formula & space group & theory & result \\
\hline
Ba2ThTcO6 & Fm-3m & r2SCAN + spin-orbit coupling & orbital moments (spins along c, Tc) -0.059 μB; orbital moments (spins along c, O) 0.003 μB; orbital moments (spins along a, Tc) -0.058 μB; orbital moments (spins along a, O) 0.003 μB \\
CaFeRhC2 & I-4m2 & r2SCAN + spin-orbit coupling & orbital moments (spins along [0.46 0 1], Fe) 0.006 μB \\
InPtNi$_2$ & P4/mmm & r2SCAN + spin-orbit coupling & orbital moments (spins along c, Ni) 0.032 μB; orbital moments (spins along c, In) -0.001 μB; orbital moments (spins along a, Ni) 0.013 μB; orbital moments (spins along a, In) 0.002 μB \\
Co$_4$YSb$_2$ & P4$_2$/mnm & r2SCAN + spin-orbit coupling & orbital moments (spins along c, Y) -0.012 μB; orbital moments (spins along a, Y) -0.007 μB \\
RhNiCoTi & Pmmm & r2SCAN + spin-orbit coupling & orbital moments (spins along a, Rh) 0.026 μB; orbital moments (spins along b, Ti) -0.009 μB; orbital moments (spins along b, Co) 0.067 μB \\
Ni$_2$CoHf$_3$ & P4/mmm & r2SCAN + spin-orbit coupling & orbital moments (spins along a, Ni) 0.010 μB \\
Cr$_2$VB$_6$ & P6/mmm & r2SCAN + spin-orbit coupling & orbital moments (spins along c, Cr) -0.010 μB \\
CoMnCaP$_2$ & I$\bar{4}$m2 & r2SCAN + spin-orbit coupling & orbital moments (spins along c, Ca) -0.002 μB; orbital moments (spins along c, Mn) 0.008 μB; orbital moments (spins along c, Co) 0.059 μB; orbital moments (spins along a, Ca) -0.001 μB; orbital moments (spins along a, Mn) 0.020 μB; orbital moments (spins along a, Co) 0.049 μB \\
FeLa$_4$O$_8$ & Cmmm & r2SCAN + spin-orbit coupling & orbital moments (spins along b, Fe) 0.005 μB; orbital moments (spins along a, Fe) 0.020 μB \\
AlCoPt$_2$ & I4/mmm & r2SCAN + spin-orbit coupling & orbital moments (spins along c, Pt) 0.032 μB; orbital moments (spins along c, Al) -0.005 μB; orbital moments (spins along a, Co) 0.065 μB; orbital moments (spins along a, Al) -0.004 μB \\
CuRh$_2$Ni$_5$ & I4/mmm & r2SCAN + spin-orbit coupling & orbital moments (spins along c, Rh) 0.063 μB; orbital moments (spins along a, Rh) 0.066 μB \\
AlScMnS$_4$ & Imma & r2SCAN + spin-orbit coupling & orbital moments (spins along b, Mn) 0.005 μB; orbital moments (spins along c, Mn) 0.005 μB \\
V$_2$MnBaO$_8$ & C2/m & r2SCAN + spin-orbit coupling & orbital moments (spins along [−0.47 0 1], Mn) -0.017 μB; orbital moments (spins along [302], Mn) -0.017 μB \\
CrPd4Au & C2/m & r2SCAN + spin-orbit coupling & orbital moments (spins along [0.23 0 1], Cr) 0.010 μB; orbital moments (spins along b, Cr) 0.017 μB \\
Pt$_6$Ni$_5$W & Immm & r2SCAN + spin-orbit coupling & orbital moments (spins along a, W) 0.002 μB \\
Sr$_6$BiFeB$_6$O$_{18}$ & R$\bar{3}$ & r2SCAN + spin-orbit coupling & orbital moments (spins along c, Fe) 0.015 μB; orbital moments (spins along a, Fe) 0.015 μB \\
Nb6CoRu5 & C2/m & r2SCAN + spin-orbit coupling & orbital moments (spins along [201], Co) 0.065 μB; orbital moments (spins along [0.02 0 1], Co) 0.064 μB \\
Mn$_2$Hf & R$\bar{3}$m & r2SCAN + spin-orbit coupling & orbital moments (spins along c, Hf) -0.024 μB; orbital moments (spins along a, Hf) -0.047 μB \\
Ni2FeAl & I4/mmm & r2SCAN + spin-orbit coupling & orbital moments (spins along c, Fe) 0.043 μB; orbital moments (spins along c, Al) -0.003 μB; orbital moments (spins along a, Fe) 0.046 μB; orbital moments (spins along a, Al) -0.001 μB \\
Ir$_2$VTi & Amm2 & r2SCAN + spin-orbit coupling & orbital moments (spins along c, Ir) 0.009 μB \\
V2MoMn & P4/mmm & r2SCAN + spin-orbit coupling & orbital moments (spins along c, Mn) 0.012 μB; orbital moments (spins along a, Mn) 0.011 μB \\
Pt$_2$RuV & Pmmn & r2SCAN + spin-orbit coupling & orbital moments (spins along c, Ru) 0.034 μB; orbital moments (spins along c, Pt) 0.044 μB; orbital moments (spins along b, Ru) 0.055 μB; orbital moments (spins along b, Pt) 0.031 μB \\
BaYCo4P4 & P4/mmm & r2SCAN + spin-orbit coupling & orbital moments (spins along c, Co) 0.020 μB; orbital moments (spins along a, Y) 0.006 μB; orbital moments (spins along a, Co) 0.019 μB \\
FeNi5Rh4 & C2/m & r2SCAN + spin-orbit coupling & orbital moments (spins along [0.17 0 1], Fe) 0.057 μB; orbital moments (spins along b, Fe) 0.057 μB \\